First-principles data

Formula & Space group & Theory & Average distance from Ca to its 6 nearest neighbors [Å] & Average distance from Sr to its 6 nearest neighbors [Å] \\
\hline
ordered Sr0.5Ca0.5Mg2Sb2 & #12 & DFT-PBEsol & 3.275 & 3.312 \\